Computed values

r2SCAN gives KNi10Ge5 in P4/m, #83 (remark: the magnetic order is undecided) a magnetic moment per atom of 0.04 μB/atom. r2SCAN gives TiIr4Zn3 in Im-3m, #229 a magnetic moment per atom of 0.00 μB/atom. r2SCAN predicts that Fe3Rh2Al in P4/mmm, #123 has a magnetic moment per atom of 1.60 μB/atom. r2SCAN gives Fe2Co2NiAl5 in R3m, #160 (remark: the magnetic order is undecided) a magnetic moment per atom of 0.00 μB/atom. r2SCAN predicts that OsZn2 in P63/mmc, #194 has a magnetic moment per atom of 0.25 μB/atom. r2SCAN predicts that CaNiSi in Pnma, #62 has a magnetic moment per atom of 0.00 μB/atom. r2SCAN predicts that HfTi2TaNbC5 in Cm, #8 has a magnetic moment per atom of 0.00 μB/atom. r2SCAN predicts that Hf4Sn2N3 in P-3m1, #164 has a magnetic moment per atom of 0.00 μB/atom. HSEsol gives Mg2CdSeS2 in Cmc21, #36 a magnetic moment per atom of 0.00 μB/atom. r2SCAN+rVV10 predicts that bismuth selenide in Pmmn, #59 (remark: the magnetic order is undecided) has a magnetic moment per atom of 0.03 μB/atom. r2SCAN gives Cu11Sb3 in Amm2, #38 a magnetic moment per atom of 0.00 μB/atom. r2SCAN gives La2Po2O in Ibam, #72 a magnetic moment per atom of 0.00 μB/atom. r2SCAN predicts that Ba2RhPdB2N2 in P-4m2 has a magnetic moment per atom of 0.00 μB/atom. r2SCAN gives YTaSb2O7 in C2221, #20 a magnetic moment per atom of 0.00 μB/atom. r2SCAN gives Nd2ThPt2 in Pnnm, #58 (remark: 4f moments left out) a magnetic moment per atom of 0.10 μB/atom. r2SCAN predicts that Ag2GaO3 in C2/m, #12 has a magnetic moment per atom of 0.00 μB/atom. HSE06 predicts that LaYI2Cl4 in Amm2, #38 has a magnetic moment per atom of 0.00 μB/atom. r2SCAN predicts that LaAu3O6 in P-3m1, #164 has a magnetic moment per atom of 0.00 μB/atom. r2SCAN gives Al2C in P63/mmc, #194 a magnetic moment per atom of 0.00 μB/atom. r2SCAN gives NdB3C3 in Pm-3n, #223 (remark: 4f moments left out) a magnetic moment per atom of 0.00 μB/atom. r2SCAN predicts that B2 ZrIr has a magnetic moment per atom of 0.00 μB/atom. HSE06 gives Sc3InO6 in Pcca a magnetic moment per atom of 0.00 μB/atom. r2SCAN predicts that Mn2Rh3Sb in P-3m1, #164 has a magnetic moment per atom of 1.67 μB/atom. r2SCANh gives Ca24IrSb7(BO3)8 in P-3m1, #164 a magnetic moment per atom of 0.00 μB/atom.